Simulation summary

Q: What does harmonic transition-state theory on rev-vdW-DF2 give for the reaction CCHCCHCO* → CHCCHC* + CO* on Ru(0001) (remark: this method missed its lab check on barriers)?
A: The log10 of the forward rate constant in s⁻¹ at 200 °C is 4.0, the log10 of the forward rate constant in s⁻¹ at 300 °C is 5.7, the log10 of the forward rate constant in s⁻¹ at 400 °C is 7.0 and the common logarithm of the rate constant of the back reaction in s⁻¹ per site, at 300 °C and unit coverages is 0.4.

Q: What does harmonic transition-state theory on rev-vdW-DF2 give for MoO₂Br₂* + B* → MoO₂Br* + BBr* on Mo(321) (remark: this method missed its lab check on barriers; the saddle has no imaginary mode on a rigid slab; close to its periodic image, so may depend on the cell's size; the barrier may be too low, as DFT didn't follow the whole path)?
A: The common logarithm of the rate constant of the forward reaction in s⁻¹ per site, at 200 °C and unit coverages is -2.9, the common logarithm of the rate constant of the forward reaction in s⁻¹ per site, at 300 °C and unit coverages is -0.2, the common logarithm of the rate constant of the forward reaction in s⁻¹ per site, at 400 °C and unit coverages is 1.7 and the common logarithm of the rate constant of the back reaction in s⁻¹ per site, at 300 °C and unit coverages is 2.9.